Calculated properties

Compound	Symmetry	Theory	Density of states within about 0.2 eV of the Fermi level [states/eV per atom]	Mean Fermi velocity [10⁵ m/s]
GaInTiZr	P4mm, no. 99	HISS	0.422	5.166